Computed values

Within LAK ΔSCF on r2SCAN geometries, a Ga atom (with a share of the trapped electrons; neighbours O at 1.84, 1.89 and 2.04 Å; H at 2.20 Å; nearest metal Ga at 2.39 Å; 1.92 Å from the defect) at an O vacancy holding one H (charge -1; as H on metal; the missing O was bonded to 3 Ga; nearest metals Ga at 1.9 Å, Ga at 2.0 Å, Ga at 2.5 Å, Ga at 2.9 Å and Zn at 3.0 Å) in amorphous ternary oxide containing gallium and zinc in a mole ratio of 5 to 1 (remark: not checked against measurements; a learned potential made the glass; metals trap two of the electrons; includes a lasting rearrangement of the glass; without the cell's charged background, about 0.2 eV higher per unit of positive charge) is found to have a core-electron binding energy shift ΔCEBE of Ga 2p from the Ga mean in the defect-free film of -0.93 eV.
A Ga atom (neighbours O at 1.79, 1.85, 1.86 and 1.99 Å; nearest metal Ga at 2.84 Å; 2.8 Å from the defect) at an O vacancy (charge +2; the missing O was bonded to 3 Ga; nearest metals Ga at 1.8 Å, Ga at 2.1 Å, Ga at 2.8 Å, In at 3.1 Å and Ga at 3.5 Å) in amorphous In-Ga oxide (In:Ga = 1:2) was studied in HSE06 ΔSCF on r2SCAN geometries (remark: not checked against measurements; a learned potential made the glass; without the cell's charged background, about 0.2 eV higher per unit of positive charge), where its core-electron binding energy shift ΔCEBE of Ga 2p from the Ga mean in the defect-free film equals 0.02 eV.